Simulation summary

TiHf2Sb (space group P4/mmm, #123) | PET-OMat-S (machine-learned potential) | lowest Γ-point phonon frequency excluding acoustic modes (imaginary reported as negative) 100.9 cm⁻¹
rubidium cadmium trichloride (RbCdCl3) (space group P63/mmc, #194), under biaxial strain of +0.75% in the (10-10) plane | PET-OMat-S (machine-learned potential) (remark: without LO-TO splitting) | ω_max(Γ) 240 cm⁻¹
AlCu2BSe4 (space group I-4, #82) | r²SCAN+rVV10 | harmonic average of the effective mass of holes over crystal directions 0.520 mₑ
Hf2MoCN2 (space group Imm2) | DFT-r2SCAN | E_form -1.21 eV atom⁻¹